First-principles data

LDA (SIESTA, on a learned potential's structure, single-ζ) predicts that the Ru (10-12) GB with V_Ru (tight site) has a resistance-area product of 0.445 fΩ m².